First-principles data

RPBE gives a gallium dangling bond back-bonded to three arsenic atoms near the interface of Al2O3 with the (110) surface of In0.5Ga0.5As (1.2 Å into the In0.5Ga0.5As from interface 1, the upper (110) face of In0.5Ga0.5As against Al2O3, total charge 0, reaction: Ga• + NH3 → Ga-NH2 + H) (remark: one path at one site in one model; the released atom ends up bonded, not free; not checked against measurements) a ΔEIS vs. DB⁰ + NH3(g) of 0.81 eV and a relative energy of the transition state (zero: separated neutral dangling bond and NH3 gas molecule) of 1.83 eV.